Calculated properties

| formula | symmetry | functional | result |
|---|---|---|---|
| LaAg₄In₈ | #139 | r2SCAN meta-GGA | resistivity–mean free path product along the worst axis 19.1 ×10⁻¹⁶ Ω m² |
| Sc₈RhAg₂ | #12 | r2SCAN meta-GGA | number of electrons in occupied 3d states per Sc atom 1.9; normalized first moment of the occupied Sc 3d projected density of states about EF -1.32 eV; number of electrons in occupied 4d states per Rh atom 8.4; normalized first moment of the occupied Rh 4d projected density of states about EF -3.08 eV; number of electrons in occupied 4d states per Ag atom 9.7; normalized first moment of the occupied Ag 4d projected density of states about EF -5.50 eV |
| Ba3Ag3In2 | Cmcm | r2SCAN meta-GGA | formation energy -0.4 eV atom⁻¹ |
| CrTeS | #156 | HSE06 hybrid DFT | calculated E_gap 0.0 eV |
| RbK₂LiI₄ | #63 | r2SCAN+rVV10 | absolute value of eQV_zz/h at the potassium nucleus 0.823 MHz; highest K NQR frequency 0.416 MHz; Vzz at the Li nucleus -0.018 ×10²¹ V/m²; EFG asymmetry (Li) 0.55; absolute value of eQV_zz/h at the lithium nucleus 0.018 MHz; highest Li NQR frequency 0.009 MHz |
| Rb2CaCeS4 | P2/m | r2SCAN+rVV10 | energy separation between the two highest valence bands 0.15 eV |
| Ca2NiP2 | C2/m | r2SCAN meta-GGA | unscreened Drude plasma frequency ħω_p 2.63 eV; smallest principal value of unscreened ħω_p 0.95 eV; position of the lowest plasmon resonance 15.51 eV; solar absorptivity of the opaque material 60 %; visible light transmittance of a 10 nm film 42 %; width of the hyperbolic frequency range 0.30 eV |
| SrCoO₃ | #20 | HSE06 hybrid DFT | calculated lowest direct bandgap 2.31 eV |